Crystal	Space group	Case	Method	Remark	Result
AlF₃ (aluminum fluoride)	-	recoiling F atom, α-AlF₃, 2-fold coordinated by Al, 176-atom supercell at 0 K, recoil along [-0.58 -0.37 0.94 1], 82° from the nearest bond direction, impact parameter 0.9 Å to the F atom 2.8 Å ahead, single trajectory at 18.8 eV recoil energy	r²SCAN molecular dynamics	-	recoil atom displacement after 340.91 fs 2.96 angstrom
MoS₂ (molybdenum sulfide)	-	recoiling S atom, 2H polytype, 3-fold Mo-coordinated, 150-atom supercell at 0 K, r2SCAN+rVV10 lattice constants, recoil ~3° off a bond axis, pointing away from that neighbour, 98° from the nearest bond direction, 133° from the c axis, impact parameter 0.2 Å to the S atom 4.8 Å ahead, single trajectory at a 9.09 eV recoil	r²SCAN molecular dynamics	-	recoil atom displacement after 4.37 fs 0.32 angstrom; recoil atom displacement after 5.93 fs 0.43 angstrom; recoil atom displacement after 9.18 fs 0.65 angstrom; recoil atom displacement after 12.61 fs 0.87 angstrom; recoil atom displacement after 18.29 fs 1.20 angstrom; recoil atom displacement after 27.29 fs 1.64 angstrom
Sb₂Te₃	-	recoiling Sb atom, tetradymite structure, primary knock-on atom coordinated by 6 Te, 140-atom simulation cell at 0 K with the r2SCAN+rVV10 lattice, recoil roughly antiparallel to one bond (about 3° off), 3° from the nearest bond direction, 127° from [0001], straight-line path passing 0.2 Å from the Te atom 3.2 Å ahead, single 22.6 eV recoil event	r²SCAN molecular dynamics	-	recoil atom displacement after 6.76 fs 0.40 angstrom; recoil atom displacement after 10.56 fs 0.63 angstrom; recoil atom displacement after 16.42 fs 0.96 angstrom; recoil atom displacement after 22.98 fs 1.29 angstrom; recoil atom displacement after 35.27 fs 1.58 angstrom; recoil atom displacement after 51.51 fs 1.56 angstrom
hexagonal GaN (gallium nitride)	P6₃mc, no. 186	recoiling N atom, B4 (wurtzite) structure, knock-on atom with 4 bonds to Ga, 192-atom box at 0 K, impulse about 3° from directly away from one first neighbour and 68° from directly towards a first neighbour, at 107° to the c axis, N atom at forward distance 4.3 Å and lateral offset 1.4 Å, one simulation with 17.2 eV initial kinetic energy	r²SCAN molecular dynamics	-	recoil atom displacement after 291.72 fs 4.14 angstrom; recoil atom displacement after 439.48 fs 4.45 angstrom
InGaAs₂ (indium gallium arsenide)	-	recoiling Ga atom, CuAu-ordered zinc blende, PKA bonded to 4 As, 144-atom supercell, 0 K, recoil along [0.33 -1 -0.5], 25° from the nearest bond direction, impact parameter 1.0 Å to the As atom 2.3 Å ahead, single trajectory at E_PKA = 11.9 eV	r²SCAN molecular dynamics	-	recoil atom displacement after 654.13 fs 1.58 angstrom; recoil atom displacement after 976.63 fs 2.07 angstrom
InGaZnO₄ (indium gallium zinc oxide)	-	recoiling O atom, layered, Ga/Zn-ordered structure, axes b < a < c, bonded to 3 In and 1 Zn, 182-atom cell at 0 K, kicked along [0.54 -0.85 1], 38° from pointing at a bonded neighbour, on a line that passes 0.7 Å from the O atom 4.7 Å ahead, one trajectory after a recoil of 18.8 eV	r²SCAN molecular dynamics	may be off, as a trajectory didn't conserve energy well	recoil atom displacement after 2.99 fs 0.44 angstrom; recoil atom displacement after 3.74 fs 0.55 angstrom; recoil atom displacement after 6.04 fs 0.85 angstrom; recoil atom displacement after 8.54 fs 1.13 angstrom; recoil atom displacement after 12.49 fs 1.49 angstrom; recoil atom displacement after 18.91 fs 2.02 angstrom
cubic AlAs (aluminum arsenide)	F4̄3m, no. 216	recoiling As atom, single 18.8 eV recoil along [0.32 -0.48 1] in a 144-atom cell at 0 K, 4-fold Al coordination, launched 26° from the vector to a bonded neighbour, initial line of flight passing 1.1 Å from the Al atom 2.2 Å ahead	r²SCAN molecular dynamics	-	recoil atom displacement after 59.64 fs 2.62 angstrom; recoil atom displacement after 90.49 fs 3.36 angstrom; recoil atom displacement after 134.32 fs 3.85 angstrom; recoil atom displacement after 202.5 fs 4.10 angstrom; recoil atom displacement after 299.89 fs 3.19 angstrom; recoil atom displacement after 450.99 fs 0.36 angstrom